First-principles data

compound	space group	method	bulk modulus B0 [GPa]
Au₇Pd₃	C2/m	PBEsol	185
Mg₄PtSi₂	R3̄m	PET-MAD-S 1.6 (machine-learned potential)	65
Hf2Zr3N5	I4/mmm	PET-MAD-S 1.6 (machine-learned potential)	215
Ga₂In₃N₆Sc	Pmm2	MACE-MPA-0 (machine-learned potential)	129
Ba₆BiK₃O₃Sb₂	C2/m	SevenNet-l3i5 (machine-learned potential)	36
ordered Hf₀.₂₅Zr₀.₇₅SeH₂	R3m	PET-OMAD-S (machine-learned potential)	130
Al₄AuPd	P4/mmm	MACE-MPA-0 (machine-learned potential)	108
GePt₅Sc₂	Pbam	PET-MAD-S 1.6 (machine-learned potential)	161